* HfAuZn2 (Fm-3m): rSCAN cell volume per atom 16.2 Å3/atom
* intermetallic Ta2NbWRu2 (#65), at a pressure of 20 GPa: optB86b-vdW cell volume per atom 15.0 Å3/atom
* SrSnS3 (strontium tin sulfide) (#167): r2SCAN cell volume per atom 24.2 Å3/atom
* GeMg4S3Se2 (#8): PET-OMAD-S (machine-learned potential) cell volume per atom 18.9 Å3/atom